Computed values

In3Se2S (P3m1) by MACE-MPA-0+D3(BJ) (machine-learned potential) => elastic constant C44 9.48 GPa, Voigt-Reuss-Hill Poisson ratio ν_VRH 0.264
Cd₅Zn₂Te₇ (R3m) by MACE-MPA-0 (machine-learned potential) => elastic constant C44 11.18 GPa, Voigt-Reuss-Hill Poisson ratio ν_VRH 0.337, polycrystalline P-wave velocity 3.158 km/s, transverse wave speed c_T in a polycrystalline solid 1.567 km/s, θ_D from elastic constants 160.4 K